DFT results

[rev-vdW-DF2] CCCHCHCCC adsorbed on Mo(110) (remark: this method missed its lab check): E_form using CH4 gas and H2 gas as references = 6.09 eV
[r2SCAN+rVV10//rev-vdW-DF2] CH3CH2C(O)CHCHCHCH/Ir(111) adsorption system (remark: the same calculation in rev-vdW-DF2 missed its lab check): formation energy (gas-phase references: CH4, H2O, H2) = 5.81 eV
[r2SCAN+rVV10//rev-vdW-DF2] Ti(N(CH3)2)(NH2) surface species on the N/Ti-terminated (100) facet of TiN (remark: the same calculation in rev-vdW-DF2 missed its lab check): formation energy (reference phases: Ti(s), CH4(g), NH3(g), H2(g)) = -0.12 eV
[HSE] F_O in amorphous In-Zn oxide (In:Zn = 5:1), at an O site originally bonded to Zn at 1.87 Å, Zn at 1.91 Å, In at 2.03 Å, Fermi level at the conduction band minimum, against ½F2 and ½O2 (remark: a learned potential made the glass; not checked against measurements; one site in one model; includes a lasting rearrangement of the glass): ΔEf (charge -1) = 0.96 eV